{"formula": "ordered In0.8Al0.2P0.6As0.4", "sg": "Imm2", "xc": "MACE-MPA-0 (machine-learned potential)", "compression modulus [GPa]": 67}